DFT results

When Li$_3$S$_4$Sb in Pmn2$_1$ is calculated with r2SCANh, the computed least direct gap is 3.40 eV, the density is 2.57 g/cm³ and the energy above competing phases is -36 meV/atom.
When N$_2$O$_{14}$Se$_3$Zr$_{10}$ in I-4m2 is calculated with hybrid DFT (HSE06), the computed least direct gap is 1.14 eV and the computed band gap with spin-orbit coupling is 0.24 eV.